Computed values

compound, space group, theory, density [g cm⁻³]
W₂Ba₃O₉, R3̄c, PBEsol, 7.56